Simulation summary

Crystal & Space group & Case & Functional & Remark & Result \\
\hline
Ta2AuZn & Cmm2 & - & r2SCAN & - & field gradient Vzz (Au) -7.85 ×10²¹ V/m²; field gradient's asymmetry (Au) 0.95; quadrupole coupling size (Au) 104 MHz; highest NQR line (Au) 59.2 MHz \\
IrZnB & P21/m & 193Ir nuclear gamma resonance (NGR) spectrum & r2SCAN & - & quadrupole splitting (Ir) -3.88 mm/s; field gradient Vzz (Ir) -22.9 ×10²¹ V/m²; field gradient's asymmetry (Ir) 0.79 \\
Li2MnCr3O8 & C2/m & - & HSE06 & - & sizes of the largest moments within atomic spheres (Mn) 2.82 μB; sizes of the largest moments within atomic spheres (Cr) 2.57 μB \\
Fe3Si/Si (110) Schottky contact & - & - & r2SCAN & - & interface energy 1.23 J/m² \\
FeCo15Ni4 & P4/mmm & - & r2SCAN + SOC & - & orbital moments (spins along c, Fe) 0.053 μB; orbital moments (spins along a, Fe) 0.057 μB \\
chalcopyrite AgGaSe2 & - & gallium interstitial & HSE06 & - & transition level above valence band (+3/+1) 0.46 eV; transition level below conduction band (+3/+1) 0.94 eV \\
Sr4SbAsO & I4mm & substitutional carbon on the arsenic site & r2SCAN+rVV10 with HSE06 band edges & - & transition level above valence band (+2/+1) 0.05 eV \\
NaLi3SiO4 & I41/a & missing oxygen atom, 16f site at (0.1, 0.41, 0.45), most favorable growth conditions for the defect & r2SCAN with HSE06 band edges & further charges may be stable & formation energy with Fermi level at valence band top (charge +2) -6.14 eV; formation energy with Fermi level at valence band top (charge 0) 0.98 eV \\